| Crystal | System | Theory | Remark | Vertical level above valence band of amorphous InGaZnO4 (charge 0 to +1) [eV] | Relaxation energy after the vertical transition (charge 0 to +1) [eV] | Mass-weighted displacement ΔQ between the charge states (+1/0) [amu^½ Å] |
|---|---|---|---|---|---|---|
| near-interfacial H_i defect in an a-SiO2/a-InGaZnO4 stack | within amorphous InGaZnO4, 1.9 Å off interface 2, attached to 1 O in charge state q = +1, to 1 O in charge state q = -1 | HSE06 | one site in one model; one charge is only metastable; the H stays a proton, with its electrons on the stack's own atoms; this method missed its lab check; includes rebonding | 0.84 | 3.52 | 13.4 |